amorphous ternary oxide containing indium and zinc in a mole ratio of 2 to 1, O atom (neighbours Zn at 1.96 Å (which has 4 O), In at 2.16 Å (5 O), In at 2.31 Å (5 O), In at 2.38 Å (6 O); 2.37 Å from the defect) at an O vacancy (charge +2; the missing O was bonded to 4 In; nearest metals In at 2.0 Å, In at 2.1 Å, In at 2.3 Å, In at 2.6 Å and In at 3.4 Å) by r²SCAN with a full core hole (remark: such values missed their lab check; a learned potential made the glass) => change in oxygen K-edge X-ray absorption onset energy from that of the same atom without the defect -0.26 eV, shift of the intensity-weighted mean energy of the O K-edge absorption vs. the same atom with the defect absent 0.08 eV
diamond (C), substitutional beryllium dopant adjacent to a substitutional nitrogen dopant (BeC–NC), charge +1, spin 1, about C3v symmetry, nucleus: C with 4 C at 1.54 to 1.55 Å, 2.43 Å from the atom with the most spin, mean of 6 alike by r²SCAN on HSE06 geometries => site spin magnetisation (Voronoi-cell integration) 0.033 electrons
ceria (CeO2) [Fm-3m], gold interstitial (Au_i) by HSE06 (remark: this charge state isn't settled) => dNN(Au–O) at q = -1 2.45 Å
Zn3MgSe4 [P-43m], magnesium-site germanium (GeMg), an ordered alloy by r²SCAN => Bader charge of the Ge atom in charge state +2 1.05 e, Bader charge of the Ge atom in charge state +1 0.84 e, Bader charge of the Ge atom in charge state 0 0.73 e
amorphous ternary oxide containing indium and zinc in a mole ratio of 1 to 2, O atom (bonded to 1 In and 3 Zn; 3.25 Å from the defect) at an O vacancy (charge 0; the missing O was bonded to 2 In and 2 Zn; nearest metals In at 1.5 Å, Zn at 1.9 Å, Zn at 2.4 Å, In at 2.5 Å and Zn at 2.9 Å) by r²SCAN (remark: not checked against measurements; a learned potential made the glass; includes a lasting rearrangement of the glass; with the core hole its sign may differ) => initial-state ΔBE(O 1s) vs. the O mean in the defect-free film 0.35 eV, initial-state chemical shift of the O 1s XPS binding energy from the same atom's defect-free value 0.07 eV
non-crystalline GeSe2, reaction Ge-Se + H2O → Ge-OH + H-Se of one molecule with one Ge-Se bond, at one 2.34 Å bond picked for a low transition state, with the attacked Ge bonded to 4 Se, and the leaving Se to 2 Ge at an angle of 103° to the bond, with the molecule beside it, before it reacts by r²SCAN+rVV10 (remark: a learned potential made the glass) => net charge on the attacked Ge by Bader partitioning 1.04 e, q_Bader(leaving Se) -0.50 e, Bader charge on the O atom of the molecule -1.28 e, net Bader charge on the transferring H 0.61 e
Ni2Si [Pnma], Br at a vacancy trap on the Si sublattice, Br next to 10 Ni by r²SCAN+rVV10 on rescaled r²SCAN geometries (remark: not checked against measurements; the whole cell distorts with the interstitial, so it may depend much on the cell's size; the small cell strains the interstitial, raising its energy) => vacancy trapping energy of interstitial bromine neglecting zero-point energy (positive when trapping is favorable) 5.31 eV, vacancy trap binding energy for the bromine interstitial (attraction positive, r2SCAN ZPVE included) 5.31 eV
an N vacancy with added F near the interface of Si3N4 on the polar faces of GaN, 3.9 Å into the GaN from interface 1, the Ga face, (0001), of GaN against Si3N4 by TASK (remark: one site in one model; a metastable level in HSE06; the same calculation in HSE06 missed its lab check) => E(+2/+1) − EV, with EV of GaN 2.42 eV, E(+1/0) − EV, with EV of GaN 2.06 eV